First-principles data

r²SCAN+rVV10 predicts that the etch step *Cu + *Cl → CuCl(g) (the Cu is an adatom, and takes Cl from the terrace) on Cu(111) with 1.1 Cl/nm² on the terrace (0.88 nm² surface cell) has a r(Cu-Cl) at the TS, bond formed of 3.03 Å, a Cu–Cl separation at the saddle point (shortest of 3 bonds broken in the reaction) of 2.34 Å, a length of the longest of 3 scissile Cu-Cl bonds in the transition-state geometry of 3.93 Å and a lower bound on ν‡, the imaginary frequency at the saddle point of 67 cm⁻¹.